{"compound": "CrNi5", "space_group": "Cmmm, #65", "method": "LDA+SOC", "DOS within ~0.4 eV of EF [states/eV per atom]": 1.526, "maximum atom-resolved spin moment [μ_B]": 0.732, "highest atom-resolved orbital moment mL in absolute value [μ_B]": 0.007}
{"compound": "Co3NiSi8", "space_group": "Pm-3m, #221", "system": "(110) in-plane biaxial strain of +3%", "method": "HISS", "DOS within ~0.4 eV of EF [states/eV per atom]": 0.227, "strain-induced change in total energy [meV/atom]": 17.49, "mean in-plane stress (negative in compression) [GPa]": 7.682}
{"compound": "AgInSn", "space_group": "Ima2, #46", "method": "r²SCAN-L", "DOS within ~0.4 eV of EF [states/eV per atom]": 0.415, "mixing energy relative to AgIn2 and AgSn2 in the I4/mcm structure [meV/atom]": -4.823}
{"compound": "Nb2Au", "space_group": "P-1, #2", "method": "HSE06", "DOS within ~0.4 eV of EF [states/eV per atom]": 0.666}
{"compound": "FeRh2In", "space_group": "R-3m, #166", "system": "(0001) in-plane biaxial strain of -1%", "method": "mBEEF", "remark": "not the ground state", "DOS within ~0.4 eV of EF [states/eV per atom]": 0.629, "maximum atom-resolved spin moment [μ_B]": 3.480}
{"compound": "Nb5Zn", "space_group": "Cmmm, #65", "method": "r2SCAN", "DOS within ~0.4 eV of EF [states/eV per atom]": 0.954, "highest Γ-point phonon frequency of the simulation cell [cm⁻¹]": 233.3}
{"compound": "Ta5Cu", "space_group": "P2/m", "method": "r2SCAN", "DOS within ~0.4 eV of EF [states/eV per atom]": 0.719}
{"compound": "Mg2AgPtSb2", "space_group": "P-4m2, #115", "method": "r2SCAN", "DOS within ~0.4 eV of EF [states/eV per atom]": 0.243, "VRH shear modulus G [GPa]": 37.02, "polycrystalline Young's modulus (Hill) [GPa]": 96.21, "highest Γ-point phonon frequency of the simulation cell [cm⁻¹]": 255.7, "mixing energy relative to MgPtSb and MgAgSb in the F-43m structure [meV/atom]": -8.544, "νH": 0.299}
{"compound": "Ni3Sn", "space_group": "I4/mmm, #139", "method": "HISS+SOC", "DOS within ~0.4 eV of EF [states/eV per atom]": 0.362}
{"compound": "TaRh", "space_group": "P4/mmm, #123", "method": "rev-vdW-DF2", "DOS within ~0.4 eV of EF [states/eV per atom]": 0.784}
{"compound": "La2Pt2SbAs", "space_group": "C2/m, #12", "method": "r2SCAN", "DOS within ~0.4 eV of EF [states/eV per atom]": 0.344, "highest Γ-point phonon frequency of the simulation cell [cm⁻¹]": 210.5}
{"compound": "Cd5HgO6", "space_group": "C2/m, #12", "method": "PBEsol", "remark": "doubtful", "DOS within ~0.4 eV of EF [states/eV per atom]": 0.284}
{"compound": "Y6AlGaN2", "space_group": "Fm-3m, #225", "method": "PBEsol", "DOS within ~0.4 eV of EF [states/eV per atom]": 0.374}
{"compound": "Mg2SnPb3As4", "space_group": "Pm, #6", "method": "PBEsol", "DOS within ~0.4 eV of EF [states/eV per atom]": 0.264, "highest Γ-point phonon frequency of the simulation cell [cm⁻¹]": 197.1, "mixing energy relative to MgSn2As2 and MgPb2As2 in the R-3m structure [meV/atom]": 3.125}
{"compound": "GaInAsBi", "space_group": "P3m1, #156", "method": "PBEsol", "DOS within ~0.4 eV of EF [states/eV per atom]": 0.117, "VRH shear modulus G [GPa]": 20.95, "polycrystalline Young's modulus (Hill) [GPa]": 54.74, "c11 [GPa]": 78.19, "c12 [GPa]": 32.73, "c13 [GPa]": 29.38}
{"compound": "CaZn", "space_group": "P4/mmm, #123", "system": "constrained to the EuZn lattice", "method": "LDA", "DOS within ~0.4 eV of EF [states/eV per atom]": 0.686}
{"compound": "Mg2MnHf3Ir6", "space_group": "Immm, #71", "method": "BEEF-vdW", "DOS within ~0.4 eV of EF [states/eV per atom]": 0.325, "spin polarization near the Fermi level [%]": 4.81, "maximum atom-resolved spin moment [μ_B]": 3.919}
{"compound": "TiAlB4", "space_group": "P6/mmm", "system": "2 + 2 superlattice", "method": "PBEsol", "DOS within ~0.4 eV of EF [states/eV per atom]": 0.202}
{"compound": "Sc2MnAgC", "space_group": "P4/mmm", "system": "+1% uniaxial strain along [001]", "method": "r2SCAN", "DOS within ~0.4 eV of EF [states/eV per atom]": 0.480, "highest Γ-point phonon frequency of the simulation cell [cm⁻¹]": 692.7, "maximum atom-resolved spin moment [μ_B]": 3.142, "strain-induced change in total energy [meV/atom]": 1.079, "uniaxial tensile stress (negative in compression) [GPa]": 2.090}
{"compound": "RbRuO3", "space_group": "R-3m, #166", "method": "PBEsol", "DOS within ~0.4 eV of EF [states/eV per atom]": 0.364}
{"compound": "In2B4As3Bi3", "space_group": "P3m1", "system": "on the lattice of In2B4As3Sb3", "method": "LDA", "DOS within ~0.4 eV of EF [states/eV per atom]": 0.117}
{"compound": "NbTi5C6", "space_group": "P-3m1", "method": "PBEsol+SOC", "DOS within ~0.4 eV of EF [states/eV per atom]": 0.228}
{"compound": "rock-salt VN", "method": "PBEsol", "DOS within ~0.4 eV of EF [states/eV per atom]": 0.830, "highest Γ-point phonon frequency of the simulation cell [cm⁻¹]": 532.1}
{"compound": "Co5Ge", "space_group": "P2/m, #10", "method": "PBEsol", "remark": "doubtful: it relaxed to a cell whose proportions differ from the given one's by over 8%", "DOS within ~0.4 eV of EF [states/eV per atom]": 1.258, "spin polarization near the Fermi level [%]": -41.71, "maximum atom-resolved spin moment [μ_B]": 1.405}
{"compound": "NbVN2", "space_group": "P-6, #174", "method": "rev-vdW-DF2", "DOS within ~0.4 eV of EF [states/eV per atom]": 0.202}
{"compound": "RuMoSi4C6", "space_group": "P3m1, #156", "method": "HISS", "DOS within ~0.4 eV of EF [states/eV per atom]": 0.119}
{"compound": "Nb3C2P", "space_group": "P63/mmc, #194", "method": "r2SCAN", "DOS within ~0.4 eV of EF [states/eV per atom]": 0.444}
{"compound": "Cu3Co", "space_group": "Pm-3m, #221", "method": "r²SCAN+rVV10", "DOS within ~0.4 eV of EF [states/eV per atom]": 0.474, "spin polarization near the Fermi level [%]": -40.97, "maximum atom-resolved spin moment [μ_B]": 1.798}
{"compound": "TaNi3", "space_group": "Fmmm, #69", "method": "r2SCAN", "DOS within ~0.4 eV of EF [states/eV per atom]": 0.423}
{"compound": "Ca3Sr3As4P2", "space_group": "P-62m", "method": "LDA", "DOS within ~0.4 eV of EF [states/eV per atom]": 0.085}
{"compound": "TiMo5Al2C4", "space_group": "P3m1, #156", "method": "optB88-vdW", "DOS within ~0.4 eV of EF [states/eV per atom]": 0.666}
{"compound": "AgAu3Al", "space_group": "Cm, #8", "method": "PBEsol", "DOS within ~0.4 eV of EF [states/eV per atom]": 0.278, "highest Γ-point phonon frequency of the simulation cell [cm⁻¹]": 217.0}